1. CdZnTe2 in R3m, -3% biaxial strain in the (0001) plane, other dimensions held: optB88-vdW energy relative to the unstrained cell 18.34 meV/atom, mean in-plane stress, positive in tension -3.236 GPa
2. Pd2Pb in No. 194, biaxial ε∥ = -2%, (0001) plane: PBEsol energy relative to the unstrained cell 13.46 meV/atom, mean in-plane stress, positive in tension -6.262 GPa